Simulation summary

| Compound | Symmetry | System | Method | Remark | Result |
|---|---|---|---|---|---|
| acid dissociation [Ce(HO2)2(H2O)5]⁺(aq) ⇌ [Ce(HO2)2(OH)(H2O)3](aq) + H2O + H⁺(aq) | - | ligand, in any protonation state: peroxide | PBE0-D3(BJ)/SMD//B3LYP-D4 with 12 explicit outer waters | the same calculation in ωB97M-V/SMD missed its lab check; the method's mean absolute error on like measurements is 2.2 log units | pKa at 25 °C 9.3 |
| In-Ga-Zn oxide (amorphous, 1:3:2 metal atomic ratio) | - | Ga atom (bonded to 6 O; to 4 O without the defect; 3.89 Å from the defect) at an O vacancy (charge +2; the missing O was bonded to 1 In, 1 Ga and 1 Zn; nearest metals In at 2.2 Å, Ga at 2.5 Å, Zn at 2.7 Å, Zn at 3.0 Å and Ga at 3.8 Å) | r²SCAN | such values missed their lab check; a learned potential made the glass; includes a lasting rearrangement of the glass | quadrupole coupling C_Q of ⁷¹Ga 14.7 MHz; field-gradient asymmetry η 0.55 |
| gaseous WO2I2 | - | name: diiododioxotungsten | ωB97X-D3(BJ) | - | Hirshfeld charge on the W atom 0.63 e; Hirshfeld charge on each O atom -0.29 e; Hirshfeld charge on each I atom -0.02 e |
| diamond cubic Si | Fd-3m | vacancy of Si next to interstitial O, charge -1, spin 1/2, about C2v symmetry, nucleus: Si with 4 Si at 2.35 to 2.36 Å, 3.94 Å from the atom with the most spin, mean of 4 alike | HSE | the isotropic part lacks core polarization | isotropic ²⁹Si hyperfine coupling a -16.1 MHz; axial ²⁹Si hyperfine coupling b (A∥ = a + 2b) -2.15 MHz |
| baddeleyite-type hafnium oxide | - | pair made of F in an interstitial position and H in an interstitial position, charge -1, spin 1/2, about C1 symmetry, nucleus: Hf with 7 O at 2.04 to 2.25 Å, 5.67 Å from the atom with the most spin | PBEsol on HSE06 geometries | this charge is never the stable one | net spin on the atom (in its Voronoi cell) 0.010 electrons |
| bare C54-TiSi2(001) | - | C atom (bonded to 2 O and C, and to Si of the surface) of intact adsorbed CF3COOH, coverage 0.64 per nm² | r2SCAN on r2SCAN+rVV10 geometries | the thin slab distorts; the surface is metastable, as it has a lower form | Bader charge of C (ground state) 0.51 e; Bader charge of C (with the core hole, counting its charge) -0.17 e; adsorbate's gain of Bader electrons with the core hole (which overstates the charge transfer) 0.47 |
| alpha-Al2O3 | R-3c | Ag on Al's site, charge -2, Ag relaxed off the site, no free-carrier scattering, 1e20 defects/cm³, averaged over directions | HSE06 (partly with r2SCAN force constants) + T-matrix and Boltzmann transport | the same calculation in r2SCAN missed its lab check on dopants that give free carriers; may not be converged in the phonon mesh | lattice thermal conductivity at 300 K (with only the defect's mass change) 29.4 W/(m K) |
| the reaction Ru(cyclo[CCHCHCHCHCH])(chd)* → Ru(chd)* + cyclo[CCHCHCHCHCH]* on Al-terminated RuAl(100) | - | chd: 1,3-cyclohexadiene | harmonic transition-state theory on RPBE//rev-vdW-DF2 | the saddle has no imaginary mode on a rigid slab | log10 of the forward rate constant in s⁻¹ (200 °C) 3.5; log10 of the forward rate constant in s⁻¹ (300 °C) 5.1; log10 of the forward rate constant in s⁻¹ (400 °C) 6.2; log10 of the backward rate constant in s⁻¹ (300 °C, per site at unit coverages) 0.5 |